First-principles data

r2SCAN meta-GGA gives CuIn3Sb2Te2 in P-4m2 a mean atomic volume of 32.8 Å3/atom.

r2SCAN meta-GGA gives BaYCuS3 in Cmcm a formation energy of -1.99 eV/atom.